Q: What does DFT (LDA) give for an isolated sheet of GeSe (+0.75% biaxial strain in its plane) (remark: without LO-TO splitting)?
A: The maximum zone-center phonon frequency (no LO-TO splitting) is 246 cm-1.

Task: estimate the r2SCAN+D3(BJ) result for In2SeS [Pnma].
Answer: V/N 28.2 Å^3/atom